Simulation summary

Q: What does r2SCAN-D4/SMD//B3LYP-D4 give for aqueous-phase scission of the silicon–oxygen bond in SiF3-OSiF3 (a molecular model for SiO2) by HF (1 M etchant, 3 more waters treated explicitly, associative channel) (remark: this method missed its lab check)?
A: The Gibbs energy of the reactant complex relative to the separated reactants (25 °C) is 18.7 kJ/mol, the Gibbs energy of the first transition state relative to the separated reactants (Si-F forms and 2 H transfers, 25 °C) is 17.8 kJ/mol, the Gibbs energy of the first intermediate relative to the separated reactants (adduct, 25 °C) is -19.7 kJ/mol, the Gibbs energy of the second transition state relative to the separated reactants (Si-O forms, 25 °C) is -6.8 kJ/mol, the Gibbs energy of the second intermediate relative to the separated reactants (adduct, 25 °C) is -6.7 kJ/mol and the Gibbs energy of the product complex relative to the separated reactants (25 °C) is -5.3 kJ/mol.

Task: estimate the PBE0-D3(BJ)/SMD//B3LYP-D4 result for the attack of HF(aq) that breaks the Si–N bond of Si(OH)3-NH2 (a cluster representing silicon nitride) (1 M etchant, 3 more waters treated explicitly, associative channel) (remark: this method missed its lab check).
Answer: Gibbs energy of the reactant complex relative to the separated reactants (25 °C) -5.4 kJ/mol, Gibbs energy of the first transition state relative to the separated reactants (Si-F forms, 25 °C) 10.2 kJ/mol, Gibbs energy of the intermediate relative to the separated reactants (adduct, 25 °C) -43.1 kJ/mol, Gibbs energy of the second transition state relative to the separated reactants (Si-N breaks, 25 °C) -21.8 kJ/mol and Gibbs energy of the product complex relative to the separated reactants (25 °C) -52.4 kJ/mol

Q: What does ωB97M-V/C-PCM//B3LYP-D4 give for the aqueous cleavage of the Si-O bond of Si(OH)3-OSiF3 (a cluster model of SiO2) by water (3 further explicit waters, in pure water, associative path) (remark: this method missed its lab check)?
A: The Gibbs energy of the reactant complex relative to the separated reactants (25 °C) is 12.7 kJ/mol, the Gibbs energy of the first transition state relative to the separated reactants (Si-O forms, 25 °C) is 46.5 kJ/mol, the Gibbs energy of the first intermediate relative to the separated reactants (adduct, 25 °C) is 32.8 kJ/mol, the Gibbs energy of the second intermediate relative to the separated reactants (adduct, 25 °C) is 58.2 kJ/mol, the Gibbs energy of the third transition state relative to the separated reactants (Si-O breaks, 25 °C) is 81.8 kJ/mol and the Gibbs energy of the product complex relative to the separated reactants (25 °C) is 27.5 kJ/mol.

Q: What does ωB97M-V/C-PCM//B3LYP-D4 give for Si-Si bond oxidation in an aqueous medium with HO2⁻ as the oxidant (silicon represented by a Si(SiH3)(OH)F-SiH3 cluster) (reactants plus 3 explicit H2O, etchant conc. 1 M, multistep oxidative route) (remark: this method missed its lab check)?
A: The Gibbs energy of the reactant complex relative to the separated reactants (25 °C) is -28.9 kJ/mol, the Gibbs energy of the first transition state relative to the separated reactants (Si-O forms and 2 H transfers, 25 °C) is 8.0 kJ/mol, the Gibbs energy of the intermediate relative to the separated reactants (adduct, 25 °C) is -44.3 kJ/mol, the Gibbs energy of the second transition state relative to the separated reactants (Si-O forms, Si-Si breaks and O-O breaks, 25 °C) is -14.0 kJ/mol and the Gibbs energy of the product complex relative to the separated reactants (25 °C) is -576.1 kJ/mol.

Task: estimate the r2SCAN-D4/SMD//B3LYP-D4 result for aqueous-phase scission of the silicon–germanium bond in SiH2(OH)-GeH3 (a molecular model for SiGe) by the OH⁻ ion (1 M etchant, 3 more waters treated explicitly, associative channel) (remark: this method missed its lab check).
Answer: Gibbs energy of the reactant complex relative to the separated reactants (25 °C) -20.1 kJ/mol, Gibbs energy of the first transition state relative to the separated reactants (Si-O forms, 25 °C) 37.2 kJ/mol, Gibbs energy of the first intermediate relative to the separated reactants (adduct, 25 °C) 5.0 kJ/mol, Gibbs energy of the second intermediate relative to the separated reactants (with the bond broken and a new group on the center, 25 °C) -33.9 kJ/mol, Gibbs energy of the third transition state relative to the separated reactants (H transfer, 25 °C) -29.5 kJ/mol and Gibbs energy of the product complex relative to the separated reactants (25 °C) -92.3 kJ/mol

Task: estimate the ωB97M-V/C-PCM//B3LYP-D4 result for the aqueous cleavage of the Zn-O bond of Zn(OH)(H2O)2-OGa(OH)2(H2O) (a cluster model of an oxide of In, Ga, Zn or Sn, such as IGZO or ITO) by F⁻ (pathway with the entering group first bound to the metal, at 1 M etchant with 3 more explicit waters) (remark: this method missed its lab check; includes the metal's uptake of water; the metal may hold too few waters; forms with a further bridge, which can be much lower, were left out).
Answer: Gibbs energy of the reactant complex relative to the separated reactants (25 °C) -2.5 kJ/mol, Gibbs energy of the first transition state relative to the separated reactants (Zn-F forms, 25 °C) 15.1 kJ/mol, Gibbs energy of the intermediate relative to the separated reactants (with the bond whole and a new group other than water on the metal, 25 °C) -16.5 kJ/mol, Gibbs energy of the second transition state relative to the separated reactants (Zn-O breaks, 25 °C) 10.2 kJ/mol and Gibbs energy of the product complex relative to the separated reactants (25 °C) -2.8 kJ/mol

Task: estimate the LC-ωPBE-D3(BJ)/SMD//B3LYP-D4 result for the aqueous cleavage of the Si-N bond of Si(NH2)3-NHSiH3 (a cluster model of silicon nitride) by water (helped by HF) (3 further explicit waters, etchant at 1 mol/L, associative path) (remark: this method missed its lab check).
Answer: Gibbs energy of the reactant complex relative to the separated reactants (25 °C) -7.3 kJ/mol, Gibbs energy of the first transition state relative to the separated reactants (Si-O forms, 25 °C) 24.4 kJ/mol, Gibbs energy of the first intermediate relative to the separated reactants (adduct, 25 °C) 17.3 kJ/mol, Gibbs energy of the second intermediate relative to the separated reactants (adduct, 25 °C) -8.9 kJ/mol, Gibbs energy of the third transition state relative to the separated reactants (H transfer, 25 °C) 10.0 kJ/mol and Gibbs energy of the third intermediate relative to the separated reactants (adduct, 25 °C) -28.8 kJ/mol

Task: estimate the ωB97M-V/C-PCM//B3LYP-D4 result for wet-chemical Si-Si bond oxidation by aqueous peracetic acid in a SiH2(OH)-SiH2OH cluster representing silicon (reactants plus 3 explicit H2O, etchant conc. 1 M, multistep oxidative route) (remark: this method missed its lab check).
Answer: Gibbs energy of the reactant complex relative to the separated reactants (25 °C) 22.3 kJ/mol, Gibbs energy of the first transition state relative to the separated reactants (Si-O forms and 2 H transfers, 25 °C) 71.9 kJ/mol, Gibbs energy of the intermediate relative to the separated reactants (adduct, 25 °C) 68.3 kJ/mol, Gibbs energy of the second transition state relative to the separated reactants (Si-O forms, Si-Si breaks and O-O breaks, 25 °C) 78.7 kJ/mol and Gibbs energy of the product complex relative to the separated reactants (25 °C) -564.3 kJ/mol

Q: What does ωB97M-V/SMD//B3LYP-D4 give for aqueous-phase scission of the silicon–germanium bond in SiH3-GeH3 (a molecular model for SiGe) by HF (1 M etchant, 3 more waters treated explicitly, associative channel) (remark: this method missed its lab check)?
A: The Gibbs energy of the reactant complex relative to the separated reactants (25 °C) is 29.4 kJ/mol, the Gibbs energy of the first transition state relative to the separated reactants (Si-F forms and 2 H transfers, 25 °C) is 80.0 kJ/mol, the Gibbs energy of the intermediate relative to the separated reactants (adduct, 25 °C) is 77.9 kJ/mol, the Gibbs energy of the second transition state relative to the separated reactants (Si-Ge breaks and 2 H transfers, 25 °C) is 85.1 kJ/mol and the Gibbs energy of the product complex relative to the separated reactants (25 °C) is -50.1 kJ/mol.

Task: estimate the ωB97M-V/SMD//B3LYP-D4 result for the In-P hydrolysis step in acidic wet etching of InP (modeled by the In(OH)2(H2O)-PH2 cluster) with aqueous H3O⁺ (hydrolytic pathway, 1 M etchant, 3 added explicit waters) (remark: this method missed its lab check; includes the metal's uptake of water; the metal may hold too few waters).
Answer: Gibbs energy of the reactant complex relative to the separated reactants (25 °C) -38.7 kJ/mol, Gibbs energy of the first transition state relative to the separated reactants (H transfer, 25 °C) 63.1 kJ/mol, Gibbs energy of the intermediate relative to the separated reactants (with the bond whole and no new group other than water on the metal, 25 °C) 2.8 kJ/mol, Gibbs energy of the second transition state relative to the separated reactants (In-P breaks, 25 °C) 6.0 kJ/mol and Gibbs energy of the product complex relative to the separated reactants (25 °C) 2.1 kJ/mol

Q: What does DLPNO-CCSD(T)/CBS//B3LYP-D4 plus ωB97M-V/SMD solvation give for cleavage of the Si–O bond in Si(CH3)(OH)2-OSiH3, a molecular model of low-k organosilicate glass, by the HF2⁻ ion in water (1 M etchant, 3 more waters treated explicitly, associative channel) (remark: this method missed its lab check)?
A: The Gibbs energy of the reactant complex relative to the separated reactants (25 °C) is 15.8 kJ/mol, the Gibbs energy of the first transition state relative to the separated reactants (Si-F forms and H transfer, 25 °C) is 67.1 kJ/mol, the Gibbs energy of the intermediate relative to the separated reactants (adduct, 25 °C) is 47.0 kJ/mol, the Gibbs energy of the second transition state relative to the separated reactants (Si-O breaks and H transfer, 25 °C) is 54.9 kJ/mol and the Gibbs energy of the product complex relative to the separated reactants (25 °C) is 10.9 kJ/mol.

Q: What does PBE0-D3(BJ)/SMD//B3LYP-D4 give for the aqueous cleavage of the Si-N bond of Si(NH2)3-NHSiH3 (a cluster model of silicon nitride) by OH⁻ (3 further explicit waters, etchant at 1 mol/L, associative path) (remark: this method missed its lab check)?
A: The Gibbs energy of the reactant complex relative to the separated reactants (25 °C) is 23.7 kJ/mol, the Gibbs energy of the first transition state relative to the separated reactants (Si-O forms, 25 °C) is 67.1 kJ/mol, the Gibbs energy of the first intermediate relative to the separated reactants (adduct, 25 °C) is 40.4 kJ/mol, the Gibbs energy of the second transition state relative to the separated reactants (H transfer, 25 °C) is 61.8 kJ/mol, the Gibbs energy of the second intermediate relative to the separated reactants (adduct, 25 °C) is 63.8 kJ/mol and the Gibbs energy of the product complex relative to the separated reactants (25 °C) is -13.7 kJ/mol.